| Compound | Symmetry | Case | Method | Result |
|---|---|---|---|---|
| LiFeF6 | R-3 | +1.8% shear strain between [0001] and [11-20] | PBEsol0 | lowest ω_opt(Γ) (< 0 if imaginary) 82.52 cm⁻¹ |
| SiSnO4 | P21/c | - | TM | calculated bandgap 2.2 eV |
| MgCdZn2S4 | Cm | +1.6% biaxial strain in the (001) plane | r²SCAN+SOC | mean atomic volume 22 Å^3/atom |
| half-Heusler lithium zinc arsenide | F-43m | - | PET-OMat-S (machine-learned potential) | Tr(κ_L)/3 at 300 K 5.286 W/mK; orientation-averaged phonon thermal conductivity at 300 K for isotopically pure material 5.416 W/mK |